DFT results

compound & symmetry & system & functional & result & experimental value \\
\hline
tetragonal SrCoCuP2 & #129 & - & DFT-r2SCAN & volumetric mass density 5.31 g cm⁻³; energy relative to competing phases 37 meV per atom; crystal binding energy relative to isolated atoms 4.18 eV/atom; electronic DOS g(E_F) 0.42 per eV per atom & - \\
rhombohedral ZnSnP2 & #160 & - & DFT-r2SCAN & formation energy per atom -0.22 eV/atom & ZnSnP2 (I-42d): formation enthalpy -86.6 kJ/mol \\
orthorhombic Tl2CaO4 & #63 & compare: elements & BEEF-vdW & BEEF-vdW formation energy -1.324 eV/atom; BEEF-vdW ensemble standard deviation of the formation energy 0.225 eV/atom & - \\
Hf2Nb2N3 & R-3m & no spin & DFT-r2SCAN & volume 12.5 Å^3/atom & - \\
elpasolite Cs2KCuF6 & - & - & DFT-HSE06 & calculated minimum direct energy gap 4.32 eV & - \\
orthorhombic Na2CuP & #63 & - & HSEsol & formation energy per atom -0.42 eV/atom & - \\
hexagonal CeZn6Al3 & #191 & - & DFT-r2SCAN & volume 16.9 Å^3/atom & - \\
monoclinic MnO(OH) & #9 & - & r2SCAN+U+rVV10 & largest local moment 3.33 μ_B; μ_0M_s 0.00 T; lowest energy among non-FM spin configurations, referenced to FM -8 meV per magnetic atom & - \\